First-principles data

Ni3Co13 (Amm2, #38); r²SCAN; minimum Co–Co interatomic distance: 2.45 Å; minimum Co–Ni interatomic distance: 2.46 Å
BiBaSbO6 (P-31c, #163); r²SCAN; average Bader charge of Ba: 1.71 e; average Bader charge of Bi: 2.60 e; average Bader charge of Sb: 3.02 e; average Bader charge of O: -1.22 e
SnBS3 (P21/c, #14); r²SCAN+rVV10; electron band mass: 0.52 m_e
InNbHf2 (P4/mmm, #123); r²SCAN; Hf 5d orbital occupancy per atom: 3.0; mean energy of the filled hafnium 5d states measured from the Fermi level: -1.50 eV; Nb 4d orbital occupancy per atom: 4.4; mean energy of the filled niobium 4d states measured from the Fermi level: -1.26 eV; In 5s orbital occupancy per atom: 1.1; mean energy of the filled indium 5s states measured from the Fermi level: -6.03 eV